Calculated properties

When Ge on Al's site next to Hf on Al's site in wurtzite AlN (P63mc) (charge 0, atom: N with 3 Al at 1.80 to 2.00 Å and 1 Hf at 2.00 Å, 2.0 Å from the defect) is calculated with r2SCAN ΔSCF (remark: such values missed their lab check), the ΔEB(N 1s) relative to the perfect crystal is -1.44 eV, the initial-state component of the nitrogen 1s XPS chemical shift, referenced to the defect-free host is -1.20 eV and the final-state contribution to the N 1s core-level shift relative to the perfect crystal is -0.24 eV.
When an N atom (in a molecule with no bond to the surface; bonded to C and Mo; one of 2 alike) of intact adsorbed Mo(NtBu)2(NMe2)2 on (101) surface of α-cristobalite SiO2 bearing 2.4 trimethylsiloxy and 2.4 OH groups per square nanometer (θ = 0.61 nm⁻²) is calculated with PBEsol ΔSCF on r2SCAN+rVV10 geometries (remark: not checked against measurements; one of several forms of this termination), the core-level N 1s binding-energy shift (relative to N bonded to C and Mo in gaseous Mo(NtBu)2(NMe2)2) is -0.80 eV.
We ran HSE06 ΔSCF on an N atom (bonded to 3 Si at 1.66 to 1.76 Å; 5.3 Å from the defect's centre; 5.4 Å into the amorphous Si3N4 from the interface at the metal face (0001) of Al0.25Ga0.75N) at an N vacancy (charge 0; spin moment 1 μB; 3.7 Å into the amorphous Si3N4 from the interface at the N face (000-1) of Al0.25Ga0.75N) in a stack of Si3N4 on the polar faces of Al0.25Ga0.75N (remark: atoms' shifts narrowly missed their lab check; one small model of the interface; the mean of any spin-split line; the carrier is trapped on other atoms nearby) and found that its N 1s CLS vs. the same atom with the defect absent is 0.09 eV.
We ran r2SCAN ΔSCF on r2SCAN+rVV10 geometries on an N atom (in C5H13InNO; bonded to 3 C) of the adsorbed product of the step O-InMe(dmp)* + H2O → O-In(OH)(dmp)* + CH4 (earlier: InMe2(dmp) binds at O-H and loses Me as CH4; dmp = 3-dimethylaminopropyl) on hydroxylated wurtzite ZnO(0001) surface with 5.6 OH per nm² in bridge sites (θ = 0.92 nm⁻²) (remark: not checked against measurements; the slab has an unscreened polarization field; the product may have lower forms) and found that its core-level N 1s binding-energy shift (relative to N bonded to 3 C and In in gaseous InMe2(dmp)) is -2.33 eV, its initial-state part of the N 1s shift (relative to N bonded to 3 C and In in gaseous InMe2(dmp)) is -1.41 eV and its final-state (screening) part of the N 1s shift (relative to N bonded to 3 C and In in gaseous InMe2(dmp)) is -0.92 eV.